## Al2O3(0001) (α phase, clean surface), ordered monolayer of the sulfonic acid C8H18O3S (R-SO3H → RSO3* + H*, R = octyl, H* on a surface anion), 2.56 molecules per nm², 1 per cell
BEEF-vdW on rev-vdW-DF2 geometries results
remark: not checked against measurements
monolayer formation energy per molecule from the uncoated substrate and the vapor (negative values favorable): -3.20 eV

## 4H-SiC, iron interstitial (Fe(i)), 4H polytype, neutral, 2 unpaired electrons, 1e20 defects/cm³, averaged over directions
PBEsol (partly with r2SCAN force constants) + T-matrix and Boltzmann transport results
remark: the same calculation in r2SCAN missed its lab check; leaves out scattering by the defect's spin or reorientation; from a small supercell, whose images affect the defect strongly; rough, as its distortion may be an artifact of one k-point
200 K lattice thermal conductivity: 245 W/mK
400 K lattice thermal conductivity: 113 W/mK
600 K lattice thermal conductivity: 79.8 W/mK

## Al–O bond-breaking reaction between H2PO4⁻ and Al(OH)2(H2O)-OSi(OH)3 (aluminum silicate in the cluster approximation) under aqueous conditions, 3 further explicit waters, etchant at 1 mol/L, a path on which the metal first binds the new group
r2SCAN-D4/SMD//B3LYP-D4 results
remark: this method missed its lab check; in ωB97M-V/SMD it lies below a neighboring minimum, so is no barrier from that side; includes the metal's uptake of water; the metal may hold too few waters; forms with a further bridge, which can be much lower, were left out
TS2 free energy referenced to the free reactants (H-transfer step, T = 25 °C): -42.0 kJ/mol

## Si-H oxidation in Si(GeH3)F2-H (SiGe model cluster) by CH3COOOH(aq), 3 further explicit waters, etchant at 1 mol/L, multistep oxidation
ωB97M-V/C-PCM//B3LYP-D4 results
remark: this method missed its lab check
ΔG of the reactant complex vs. separated reactants (25 °C): 30.5 kJ/mol
G_rel of the Si–O bond-forming, H-transfer transition state TS1 (25 °C, zero at separated reactants): 38.7 kJ/mol
ΔG of the adduct intermediate with respect to the separate reactants at 25 °C: 47.6 kJ/mol
free energy of the second transition state (H–O bond forming, Si–H and O–O bonds breaking, hydrogen transfer) with respect to the isolated reactants at 25 °C: 90.1 kJ/mol
Gibbs free energy change from the separated reactants to the product complex at 25 °C: -434.6 kJ/mol

## CuAu3 (space group Pm-3m, No. 221)
LAK results
remark: not checked against measurements
ballistic conductance per unit area across the (001) plane: 0.749 ×10¹⁵ S/m²
ballistic conductance per unit area across the (110) plane: 0.791 ×10¹⁵ S/m²
ballistic conductance per unit area across the (111) plane: 0.771 ×10¹⁵ S/m²
ballistic conductance per area, mean over all planes: 0.771 ×10¹⁵ S/m²

## zinc blende BAs, fluorine substitutional on arsenic (FAs), charge +1, 1 unpaired electron, F relaxed off the site, no free-carrier scattering, 1e20 defects/cm³
r2SCAN + T-matrix and Boltzmann transport results
remark: this method missed its lab check on dopants that give free carriers; leaves out scattering by the defect's spin or reorientation
drop in κ_lat at T = 300 K: 94 %
increase in inverse thermal conductivity at 300 K: 10 m K/kW

## N on O's site in amorphous InGaZnO4 of low density (5.24 g/cm³), at an O site originally bonded to Ga at 1.83 Å, Zn at 1.98 Å, In at 2.05 Å
HISS results
remark: a learned potential made the glass; not checked against measurements, and a related check on crystals missed; a single hole may be bound too weakly; one site in one model
charge-state transition level (+1/0) under the CBM: 2.62 eV
charge-state transition level (0/-1) under the CBM: 1.14 eV
charge-state transition level (+1/0) referenced to the VBM: 0.73 eV
charge-state transition level (0/-1) referenced to the VBM: 2.22 eV

## S at the coincidence interface of Cu(111) with Ta-terminated WC-type TaN(0001), substituting on the most open Cu site, one solute atom per 0.66 nm², matched at 4:3 surface cells, rotated by 30°, TaN strained by -0.6% and -0.6%
r²SCAN results
remark: not checked against measurements; an idealized interface, with no sites tried inside the TaN
energy of the segregated solute minus that of the solute on a substitutional site in bulk Cu: -1.02 eV

## polar Pca2₁ ZrO2 with cation-site fractions of 6.25% Gd and 6.25% Nb, stress-free, one quasi-random Zr28Gd2Nb2O64 cell, uniform polarization reversal with the polar and spacer layers swapping roles
LDA results
remark: not checked against measurements
polarisation switching barrier: 30.9 meV per formula unit
energy of the switched state referenced to the as-built state, dopants staying on the same sites: -1.7 meV per formula unit
switched charge density along c divided by two (Ps): 56.1 μC/cm²

## gas-phase reaction SiH3(NsBu2) → SiH2 + HNsBu2
transition-state theory on CCSD(T)//PBE0-D3(BJ) results
remark: not checked against measurements
base-10 logarithm of the high-pressure limiting rate constant (in s⁻¹) at 200 °C: -17.2
base-10 logarithm of the high-pressure limiting rate constant (in s⁻¹) at 300 °C: -11.9
base-10 logarithm of the high-pressure limiting rate constant (in s⁻¹) at 400 °C: -8.2

## amorphous In-Ga-O with In:Ga = 2:1, In atom (neighbours O at 2.08, 2.10, 2.16, 2.32 and 2.33 Å; nearest metal In at 3.21 Å; 2.06 Å from the defect) at an O vacancy (charge +1; the missing O was bonded to 3 In; nearest metals In at 1.9 Å, In at 2.1 Å, In at 2.3 Å, In at 3.4 Å and In at 3.4 Å)
HSE06 on r2SCAN geometries results
remark: a learned potential made the glass; this form is never the stable one in HSE06
s-channel spin population in the atom's projector augmented-wave sphere: 0.025 electrons
atomic p spin population (PAW sphere): 0.021 electrons
local d spin magnetization in the PAW sphere: 0.012 electrons

## wurtzite GaN with 25% B on the cation sublattice, stress-free, one quasi-random Ga36B12N48 cell, uniform polarization reversal through the layered hexagonal structure
PBEsol results
remark: the same calculation in r2SCAN+rVV10 missed its lab check; real films switch at far lower fields
Ec (intrinsic, max. path slope, forward): 30.3 MV/cm
homogeneous-switching coercive field from the path's steepest slope, backward: 32.9 MV/cm